DFT results

Crystal & Case & Functional & Remark & ⁶⁷Zn quadrupolar coupling constant C_Q [MHz] \\
\hline
amorphous Ga-Zn oxide (Ga:Zn = 1:2) & Zn atom (bonded to 4 O; to 5 O without the defect; 3.70 Å from the defect) at an O vacancy (charge 0; the missing O was bonded to 1 Ga and 3 Zn; nearest metals Zn at 1.4 Å, Zn at 1.8 Å, Zn at 1.8 Å, Ga at 3.2 Å and Zn at 3.2 Å) & HSE06 on r2SCAN geometries & such values missed their lab check; a learned potential made the glass; includes a lasting rearrangement of the glass; the sign means little, as η is near 1 & -28.0 \\
amorphous In-Zn oxide (In:Zn = 1:5) & Zn atom (bonded to 4 O; 3.97 Å from the defect) at an O vacancy (charge 0; the missing O was bonded to 4 Zn; nearest metals Zn at 1.7 Å, Zn at 1.7 Å, Zn at 1.8 Å, Zn at 2.4 Å and Zn at 3.2 Å) & LAK on r2SCAN geometries & such values missed their lab check; a learned potential made the glass & 18.3 \\
amorphous Ga-Zn oxide (Ga:Zn = 1:5) & Zn atom (bonded to 4 O; 3.34 Å from the defect) at interstitial H (charge -1; as H on metal; nearest metals Zn at 1.7 Å, Zn at 2.0 Å, Zn at 2.4 Å, Zn at 2.5 Å and Zn at 2.9 Å) & LAK on r2SCAN geometries & such values missed their lab check; a learned potential made the glass; usually not the lowest form at this charge & 24.8 \\
amorphous In-Zn-O with In:Zn = 1:3 & Zn atom (bonded to 4 O; 3.25 Å from the defect) at interstitial H (charge -1; as a hydroxyl; nearest metals Zn at 2.5 Å, Zn at 2.6 Å, Zn at 2.7 Å, Zn at 2.7 Å and Zn at 2.8 Å) & LAK on r2SCAN geometries & such values missed their lab check; a learned potential made the glass; it may ionize in a larger cell; metals trap two of the electrons, and in HSE06 such forms are almost never as stable as charge +1; includes a lasting rearrangement of the glass & -22.1 \\
amorphous In-Zn oxide (In:Zn = 1:2) & Zn atom (bonded to 3 O and 1 H; to 4 O without the defect; 1.69 Å from the defect) at an O vacancy holding one H (charge -1; as H on metal; the missing O was bonded to 4 Zn; nearest metals Zn at 1.8 Å, Zn at 1.8 Å, Zn at 2.0 Å, Zn at 2.1 Å and Zn at 2.9 Å) & LAK on r2SCAN geometries & such values missed their lab check; a learned potential made the glass; it may ionize in a larger cell; metals trap two of the electrons, and in HSE06 such forms are almost never as stable as charge +1 & -15.6 \\
amorphous Ga-Zn-O with Ga:Zn = 1:1 & Zn atom (bonded to 3 O and 1 H; to 3 O without the defect; 1.70 Å from the defect) at an O vacancy with one H 2.8 Å away (charge -1; as H on metal; the missing O was bonded to 2 Ga and 1 Zn; the metals nearest to the vacant site are Ga at 1.5 Å, Zn at 1.9 Å, Ga at 2.1 Å, Zn at 3.3 Å and Ga at 3.4 Å) & HSE06 on r2SCAN geometries & such values missed their lab check; a learned potential made the glass; metals trap two of the electrons & -20.0 \\